Q: What does ωB97M-V/C-PCM//B3LYP-D4 give for Si–O bond cleavage in SiF3-OSiH3 (a cluster model of SiO2) by OH⁻ in aqueous solution (3 additional explicit H₂O, etchant at 1 mol L⁻¹, associative reaction path) (remark: this method missed its lab check)?
A: The ΔG of the reactant complex vs. separated reactants (25 °C) is 40.0 kJ mol⁻¹, the ΔG for forming the first intermediate, an adduct, from the separate reactants at 25 °C is -81.2 kJ mol⁻¹, the Gibbs free energy of TS2 (Si–O bond formation) relative to the separated reactants at 25 °C is -56.9 kJ mol⁻¹, the relative Gibbs energy of the adduct INT2 (25 °C, separated reactants as zero) is -56.1 kJ mol⁻¹, the Gibbs energy ΔG of transition state 3 (involving 2 hydrogen transfers) at 25 °C referenced to the reactants at infinite separation is -15.3 kJ mol⁻¹ and the G_rel of the 3rd intermediate (adduct, T = 25 °C, zero at isolated reactants) is -36.5 kJ mol⁻¹.

Task: estimate the PBE0-D3(BJ)/SMD//B3LYP-D4 result for the aqueous cleavage of the Si-O bond of SiF3-OSi(OH)3 (a cluster model of SiO2) by HCl (3 further explicit waters, etchant at 1 mol/L, its parts already together, associative path) (remark: this method missed its lab check).
Answer: ΔG of the reactant complex vs. separated reactants (25 °C) 13.0 kJ mol⁻¹, Gibbs energy of the first transition state relative to the separated reactants (Si-Cl forms and Si-O forms, 25 °C) 78.3 kJ/mol, ΔG for forming the first intermediate, an adduct, from the separate reactants at 25 °C 57.9 kJ mol⁻¹, relative Gibbs energy of the adduct INT2 (25 °C, separated reactants as zero) 57.3 kJ mol⁻¹, Gibbs free energy of TS3 (Si-O bond cleavage) relative to the separated reactants at 25 °C 74.7 kJ mol⁻¹ and relative Gibbs energy of the post-reaction complex (25 °C, separated reactants as zero) 59.8 kJ mol⁻¹

Task: estimate the PBE0-D3(BJ)/SMD//B3LYP-D4 result for Si–Ge bond oxidation in SiH2F-GeH3 (SiGe cluster model) by aqueous H2O2 (reactants plus 3 explicit H2O, etchant conc. 1 M, multistep oxidative route) (remark: this method missed its lab check).
Answer: ΔG of the reactant complex vs. separated reactants (25 °C) 22.9 kJ mol⁻¹, free energy of TS1 with respect to the isolated reactants at 25 °C (Si–O formation with 2 H transfers) 42.0 kJ mol⁻¹, ΔG of the adduct intermediate with respect to the separate reactants at 25 °C 41.6 kJ mol⁻¹, Gibbs energy of the second transition state relative to the separated reactants (Ge-O forms, Si-Ge breaks, O-O breaks and 2 H transfers, 25 °C) 67.2 kJ/mol and relative Gibbs energy of the post-reaction complex (25 °C, separated reactants as zero) -420.3 kJ mol⁻¹

Q: What does LC-ωPBE-D3(BJ)/SMD//B3LYP-D4 give for the aqueous-phase reaction of HF2⁻ with GeHF2-GeH3 (Ge cluster model) that breaks the Ge-Ge bond (3 additional explicit H₂O, etchant at 1 mol L⁻¹, associative reaction path) (remark: this method missed its lab check)?
A: The ΔG of the reactant complex vs. separated reactants (25 °C) is 27.3 kJ mol⁻¹, the ΔG for forming the first intermediate, an adduct, from the separate reactants at 25 °C is 17.9 kJ mol⁻¹, the relative Gibbs energy of the adduct INT2 (25 °C, separated reactants as zero) is 66.1 kJ mol⁻¹, the Gibbs energy of the third transition state relative to the separated reactants (Ge-Ge breaks, 25 °C) is 154.2 kJ/mol, the free energy of the third intermediate, with the bond cleaved and a new group attached to the centre, with respect to the isolated reactants at 25 °C is 125.2 kJ mol⁻¹ and the free energy of TS4 (2 hydrogen transfers) relative to the isolated reactants at 25 °C is 132.2 kJ mol⁻¹.

Task: estimate the ωB97M-V/SMD//B3LYP-D4 result for Si–Ge bond cleavage in Si(GeH3)F2-GeH3 (a cluster model of SiGe) by OH⁻ in aqueous solution (3 additional explicit H₂O, etchant at 1 mol L⁻¹, associative reaction path) (remark: this method missed its lab check).
Answer: ΔG of the reactant complex vs. separated reactants (25 °C) 39.2 kJ mol⁻¹, ΔG for forming the first intermediate, an adduct, from the separate reactants at 25 °C -54.5 kJ mol⁻¹, relative free energy of TS2 at 25 °C (Si-Ge cleavage, separated reactants taken as zero) -30.1 kJ mol⁻¹, free energy of intermediate 2, with the bond cleaved and a new group on the centre, relative to the isolated reactants at 25 °C -43.8 kJ mol⁻¹, Gibbs free energy of TS3 (H transfer) relative to the separated reactants at 25 °C -40.4 kJ mol⁻¹ and relative Gibbs energy of the post-reaction complex (25 °C, separated reactants as zero) -151.9 kJ mol⁻¹

Q: What does LC-ωPBE-D3(BJ)/SMD//B3LYP-D4 give for Ge–Si bond cleavage in Ge(GeH3)2(OH)-SiH3 (a cluster model of SiGe) by HF2⁻ in aqueous solution (with 3 extra water molecules treated explicitly, 1 mol L⁻¹ etchant, direct pathway involving no adduct) (remark: this method missed its lab check)?
A: The ΔG of the reactant complex vs. separated reactants (25 °C) is 23.2 kJ mol⁻¹, the Gibbs free energy change from the isolated reactants to the first transition state, where the germanium–fluorine bond forms and the germanium–silicon bond breaks, at 25 °C is 161.4 kJ mol⁻¹, the ΔG of the intermediate vs. separated reactants (bond broken, new group bound to the center, 25 °C) is 152.3 kJ mol⁻¹, the ΔG(separated reactants → TS2) at 25 °C (H transfer) is 153.4 kJ mol⁻¹ and the relative Gibbs energy of the post-reaction complex (25 °C, separated reactants as zero) is 8.9 kJ mol⁻¹.

Task: estimate the ωB97M-V/C-PCM//B3LYP-D4 result for the aqueous cleavage of the Si-O bond of Si(CH3)(OH)2-OSiH3 (a cluster model of a low-k organosilicate) by water (helped by NH4⁺) (3 additional explicit H₂O, etchant at 1 mol L⁻¹, associative reaction path) (remark: this method missed its lab check).
Answer: ΔG of the reactant complex vs. separated reactants (25 °C) 21.0 kJ mol⁻¹, free energy of TS1 with respect to the isolated reactants at 25 °C (Si–O formation with 2 H transfers) 121.7 kJ mol⁻¹, ΔG of the adduct intermediate with respect to the separate reactants at 25 °C 118.6 kJ mol⁻¹, free energy of the second transition state (Si–O bond breaking and 2 hydrogen transfers) with respect to the isolated reactants at 25 °C 120.5 kJ mol⁻¹ and relative Gibbs energy of the post-reaction complex (25 °C, separated reactants as zero) 40.4 kJ mol⁻¹

Q: What does r²SCAN-D4/SMD//B3LYP-D4 give for the aqueous reaction of water with the Sc2O3 model cluster ScF2(H2O)-OSc(OH)2(H2O) that breaks the Sc–O bond (extra explicit H2O: 3, medium: pure water, reaction: hydrolysis) (remark: this method missed its lab check; includes the metal's uptake of water; the metal may hold too few waters; forms with a further bridge, which can be much lower, were left out)?
A: The ΔG of the reactant complex vs. separated reactants (25 °C) is -80.9 kJ mol⁻¹, the relative Gibbs free energy of the Sc–O cleavage TS at 25 °C (separated reactants = 0) is -31.5 kJ mol⁻¹ and the relative Gibbs energy of the post-reaction complex (25 °C, separated reactants as zero) is -49.3 kJ mol⁻¹.

Q: What does LC-ωPBE-D3(BJ)/SMD//B3LYP-D4 give for the aqueous cleavage of the Si-N bond of Si(OSi(OH)3)(OH)2-NHSiH3 (a cluster model of nitride with silica on it) by H3PO4 (3 further explicit waters, etchant at 1 mol/L, associative path) (remark: this method missed its lab check)?
A: The ΔG of the reactant complex vs. separated reactants (25 °C) is 16.0 kJ mol⁻¹, the relative Gibbs energy of TS1 (Si-O formation, 25 °C, separated reactants taken as zero) is 28.6 kJ mol⁻¹, the ΔG of the adduct intermediate with respect to the separate reactants at 25 °C is -5.2 kJ mol⁻¹, the relative free energy of TS2 at 25 °C (Si-N cleavage, separated reactants taken as zero) is 12.4 kJ mol⁻¹ and the relative Gibbs energy of the post-reaction complex (25 °C, separated reactants as zero) is -42.5 kJ mol⁻¹.

Q: What does PBE0-D3(BJ)/SMD//B3LYP-D4 give for the cleavage by aqueous HBr of the Ti–N bond in a Ti(OH)3-NHTi(OH)3 cluster modeling the oxidized surface of titanium nitride (pathway with the new ligand coordinating to the metal first, 3 additional explicit waters, preformed etchant complex at 1 mol/L) (remark: this method missed its lab check; includes the metal's uptake of water; the metal may hold too few waters; forms with a further bridge, which can be much lower, were left out)?
A: The ΔG of the reactant complex vs. separated reactants (25 °C) is -45.0 kJ mol⁻¹, the G(intermediate) − G(separated reactants) at 25 °C (bond intact, new non-aqua ligand on the metal) is -28.8 kJ mol⁻¹, the relative free energy of TS2 at 25 °C (Ti-N cleavage, separated reactants taken as zero) is -8.1 kJ mol⁻¹ and the relative Gibbs energy of the post-reaction complex (25 °C, separated reactants as zero) is -71.1 kJ mol⁻¹.

Q: What does r²SCAN-D4/SMD//B3LYP-D4 give for the aqueous cleavage of the B-F bond of [B(OH)2F-F]⁻ by acid hydrolysis with H3O⁺ (3 further explicit waters, etchant at 1 mol/L, dissociative path) (remark: this method missed its lab check)?
A: The ΔG of the reactant complex vs. separated reactants (25 °C) is -9.3 kJ mol⁻¹, the Gibbs energy of the first transition state relative to the separated reactants (B-F breaks and H transfer, 25 °C) is 35.2 kJ/mol, the ΔG(intermediate) vs. separated reactants (bond broken, site left vacant, 25 °C) is 15.5 kJ mol⁻¹, the Gibbs free energy of TS2 (B–O bond formation) relative to the separated reactants at 25 °C is 39.1 kJ mol⁻¹ and the relative Gibbs energy of the post-reaction complex (25 °C, separated reactants as zero) is 13.6 kJ mol⁻¹.

Q: What does r²SCAN-D4/SMD//B3LYP-D4 give for the aqueous cleavage of the Zr-O bond of ZrF3-OZr(OH)3 (a cluster model of ZrO2) by acid hydrolysis with H3O⁺ (3 further explicit waters, etchant at 1 mol/L, hydrolysis) (remark: this method missed its lab check; includes the metal's uptake of water; the metal may hold too few waters; forms with a further bridge, which can be much lower, were left out)?
A: The ΔG of the reactant complex vs. separated reactants (25 °C) is -109.1 kJ mol⁻¹, the relative Gibbs free energy of the Zr–O cleavage TS at 25 °C (separated reactants = 0) is -58.6 kJ mol⁻¹ and the relative Gibbs energy of the post-reaction complex (25 °C, separated reactants as zero) is -82.1 kJ mol⁻¹.

Task: estimate the r²SCAN-D4/SMD//B3LYP-D4 result for Si–Si scission of SiH(SiH3)2-SiH3 (a cluster representing silicon) by HF in combination with HCl in aqueous medium (3 additional explicit water molecules, 1 M preassociated etchant, direct pathway without adduct formation) (remark: this method missed its lab check).
Answer: ΔG of the reactant complex vs. separated reactants (25 °C) 28.6 kJ mol⁻¹, activation free energy with respect to the isolated reactants at 25 °C (Si–Si scission with Si–F formation and 2 H transfers) 131.5 kJ mol⁻¹ and relative Gibbs energy of the post-reaction complex (25 °C, separated reactants as zero) -31.9 kJ mol⁻¹

Task: estimate the PBE0-D3(BJ)/SMD//B3LYP-D4 result for the aqueous reaction of HF with Si(NHSiH3)(NH2)2–NH2 (a molecular model of silicon nitride) to cleave the Si–N linkage (3 additional explicit H₂O, etchant at 1 mol L⁻¹, associative reaction path) (remark: this method missed its lab check).
Answer: ΔG of the reactant complex vs. separated reactants (25 °C) -6.1 kJ mol⁻¹, relative Gibbs energy of TS1 (Si-F formation, 25 °C, separated reactants taken as zero) 13.4 kJ mol⁻¹, ΔG of the adduct intermediate with respect to the separate reactants at 25 °C -46.8 kJ mol⁻¹, relative free energy of TS2 at 25 °C (Si-N cleavage, separated reactants taken as zero) -26.5 kJ mol⁻¹ and relative Gibbs energy of the post-reaction complex (25 °C, separated reactants as zero) -93.0 kJ mol⁻¹

Q: What does LC-ωPBE-D3(BJ)/SMD//B3LYP-D4 give for Ga-O bond cleavage by HCl in aqueous solution in Ga(OH)2(H2O)-OIn(OH)2(H2O) (a cluster model for In, Ga, Zn or Sn oxides such as IGZO or ITO) (pathway with the new ligand coordinating to the metal first, 3 additional explicit waters, preformed etchant complex at 1 mol/L) (remark: this method missed its lab check; includes the metal's uptake of water; the metal may hold too few waters; forms with a further bridge, which can be much lower, were left out)?
A: The ΔG of the reactant complex vs. separated reactants (25 °C) is -87.6 kJ mol⁻¹, the G(intermediate) − G(separated reactants) at 25 °C (bond intact, new non-aqua ligand on the metal) is -78.7 kJ mol⁻¹ and the relative Gibbs energy of the post-reaction complex (25 °C, separated reactants as zero) is -62.4 kJ mol⁻¹.

Q: What does r²SCAN-D4/SMD//B3LYP-D4 give for the cleavage of the Sn–O bond by aqueous F⁻ in the Sn(OH)3-OSn(OH)3 cluster model of SnO2 (3 added explicit waters, c(etchant) = 1 mol/L, via initial addition of the new group to the metal) (remark: this method missed its lab check; includes the metal's uptake of water; the metal may hold too few waters; forms with a further bridge, which can be much lower, were left out)?
A: The ΔG of the reactant complex vs. separated reactants (25 °C) is -81.6 kJ mol⁻¹, the free energy of TS1 with respect to the isolated reactants at 25 °C (Sn–F formation with 2 H transfers) is -41.5 kJ mol⁻¹, the G(intermediate) − G(separated reactants) at 25 °C (bond intact, new non-aqua ligand on the metal) is -65.5 kJ mol⁻¹, the relative free energy of TS2 at 25 °C (Sn-O cleavage, separated reactants taken as zero) is -59.2 kJ mol⁻¹ and the relative Gibbs energy of the post-reaction complex (25 °C, separated reactants as zero) is -89.6 kJ mol⁻¹.

Task: estimate the PBE0-D3(BJ)/SMD//B3LYP-D4 result for Si–Ge bond cleavage by aqueous OH⁻ in Si(OSiH3)3-GeH3 (a cluster model of SiGe beneath its native oxide) (3 additional explicit H₂O, etchant at 1 mol L⁻¹, associative reaction path) (remark: this method missed its lab check).
Answer: ΔG of the reactant complex vs. separated reactants (25 °C) 36.9 kJ mol⁻¹, relative Gibbs energy of TS1 (Si-O formation, 25 °C, separated reactants taken as zero) 51.3 kJ mol⁻¹, ΔG for forming the first intermediate, an adduct, from the separate reactants at 25 °C 8.2 kJ mol⁻¹, relative free energy of TS2 at 25 °C (Si-Ge cleavage, separated reactants taken as zero) 18.1 kJ mol⁻¹, free energy of intermediate 2, with the bond cleaved and a new group on the centre, relative to the isolated reactants at 25 °C -32.7 kJ mol⁻¹ and Gibbs free energy of TS3 (H transfer) relative to the separated reactants at 25 °C -24.9 kJ mol⁻¹

Task: estimate the ωB97M-V/SMD//B3LYP-D4 result for the aqueous reaction of H3PO4 with Si(NH2)2F–NHSiH3 (a molecular model of silicon nitride) to cleave the Si–N linkage (no further explicit waters, etchant at 1 mol/L, associative path) (remark: this method missed its lab check).
Answer: ΔG of the reactant complex vs. separated reactants (25 °C) -3.4 kJ mol⁻¹, relative Gibbs energy of TS1 (Si-O formation, 25 °C, separated reactants taken as zero) 0.3 kJ mol⁻¹, ΔG for forming the first intermediate, an adduct, from the separate reactants at 25 °C -44.0 kJ mol⁻¹, ΔG(separated reactants → TS2) at 25 °C (H transfer) -27.5 kJ mol⁻¹, relative Gibbs energy of the adduct INT2 (25 °C, separated reactants as zero) -50.7 kJ mol⁻¹ and Gibbs free energy of TS3 (Si-N bond cleavage) relative to the separated reactants at 25 °C -18.0 kJ mol⁻¹

Task: estimate the PBE0-D3(BJ)/SMD//B3LYP-D4 result for the aqueous cleavage of the Si-O bond of Si(OPO(OH)2)(OSiH3)2-OSiH3 (a cluster model of SiO2) by HF with H3O⁺ (explicit solvation by 3 extra waters, 1 molar etchant in preassociated form, associative channel) (remark: this method missed its lab check).
Answer: ΔG of the reactant complex vs. separated reactants (25 °C) -0.5 kJ mol⁻¹, free energy of TS1 (Si–F formation with H transfer) relative to the isolated reactants at 25 °C 46.8 kJ mol⁻¹, ΔG for forming the first intermediate, an adduct, from the separate reactants at 25 °C 19.9 kJ mol⁻¹, ΔG(separated reactants → TS2) at 25 °C (H transfer) 29.4 kJ mol⁻¹, relative Gibbs energy of the adduct INT2 (25 °C, separated reactants as zero) 20.4 kJ mol⁻¹ and Gibbs free energy of TS3 (Si-O bond cleavage) relative to the separated reactants at 25 °C 24.9 kJ mol⁻¹

Task: estimate the PBE0-D3(BJ)/SMD//B3LYP-D4 result for the reaction of OH⁻ with GeH(GeH3)(OH)-H (a germanium cluster model) in water that breaks the Ge–H bond (3 additional explicit H₂O, etchant at 1 mol L⁻¹, associative reaction path) (remark: this method missed its lab check).
Answer: ΔG of the reactant complex vs. separated reactants (25 °C) 12.0 kJ mol⁻¹, free energy of TS1 (Ge–O formation with H transfer) relative to the isolated reactants at 25 °C 41.0 kJ mol⁻¹, ΔG for forming the first intermediate, an adduct, from the separate reactants at 25 °C 35.6 kJ mol⁻¹, relative free energy of TS2 at 25 °C (Ge-H cleavage, separated reactants taken as zero) 109.7 kJ mol⁻¹, free energy of intermediate 2, with the bond cleaved and a new group on the centre, relative to the isolated reactants at 25 °C 85.3 kJ mol⁻¹ and Gibbs free energy of TS3 (H transfer) relative to the separated reactants at 25 °C 88.5 kJ mol⁻¹

Q: What does LC-ωPBE-D3(BJ)/SMD//B3LYP-D4 give for aqueous-phase Si–C bond cleavage by H2O in Si(OH)F2-CH2SiH3 (SiC or SiCO cluster model) (neat H₂O, associative path, 3 added explicit H₂O) (remark: this method missed its lab check)?
A: The ΔG of the reactant complex vs. separated reactants (25 °C) is 11.4 kJ mol⁻¹, the ΔG of the adduct intermediate with respect to the separate reactants at 25 °C is 35.7 kJ mol⁻¹, the ΔG(25 °C) for separated reactants → TS2 (2 H transfers accompanying Si–C cleavage) is 159.3 kJ mol⁻¹ and the relative Gibbs energy of the post-reaction complex (25 °C, separated reactants as zero) is -60.8 kJ mol⁻¹.

Task: estimate the ωB97M-V/SMD//B3LYP-D4 result for aqueous-phase scission of the silicon–oxygen bond in Si(OH)2F-OSi(OH)3 (a molecular model for SiO2) by NH3 (3 additional explicit H₂O, etchant at 1 mol L⁻¹, associative reaction path) (remark: this method missed its lab check).
Answer: ΔG of the reactant complex vs. separated reactants (25 °C) 3.4 kJ mol⁻¹, relative Gibbs energy of TS1 (Si-N formation, 25 °C, separated reactants taken as zero) 32.0 kJ mol⁻¹, ΔG for forming the first intermediate, an adduct, from the separate reactants at 25 °C 14.8 kJ mol⁻¹, Gibbs free energy of TS2 (Si–O bond formation) relative to the separated reactants at 25 °C 57.3 kJ mol⁻¹, relative Gibbs energy of the adduct INT2 (25 °C, separated reactants as zero) 48.2 kJ mol⁻¹ and Gibbs energy ΔG of transition state 3 (involving 3 hydrogen transfers) at 25 °C referenced to the reactants at infinite separation 84.4 kJ mol⁻¹

Task: estimate the ωB97M-V/C-PCM//B3LYP-D4 result for the aqueous cleavage of the Si-H bond of Si(SiH3)(CH3)(OH)-H (a cluster model of silicon with carbon) by HF (3 further explicit waters, etchant at 1 mol/L, associative path) (remark: this method missed its lab check).
Answer: ΔG of the reactant complex vs. separated reactants (25 °C) 23.5 kJ mol⁻¹, ΔG of the adduct intermediate with respect to the separate reactants at 25 °C 77.3 kJ mol⁻¹, free energy of the second transition state (Si–H bond breaking and hydrogen transfer) with respect to the isolated reactants at 25 °C 76.8 kJ mol⁻¹ and relative Gibbs energy of the post-reaction complex (25 °C, separated reactants as zero) -83.2 kJ mol⁻¹

Task: estimate the ωB97M-V/SMD//B3LYP-D4 result for the aqueous cleavage of the Hf-N bond of Hf(NH2)3-NHHf(NH2)3 (a cluster model of a nitrogen-rich nitride of Hf) by water (extra explicit H2O: 3, medium: pure water, reaction: hydrolysis) (remark: this method missed its lab check; includes the metal's uptake of water; the metal may hold too few waters; forms with a further bridge, which can be much lower, were left out).
Answer: ΔG of the reactant complex vs. separated reactants (25 °C) -399.7 kJ mol⁻¹, relative Gibbs free energy of the Hf–N cleavage TS at 25 °C (separated reactants = 0) -344.8 kJ mol⁻¹ and relative Gibbs energy of the post-reaction complex (25 °C, separated reactants as zero) -353.2 kJ mol⁻¹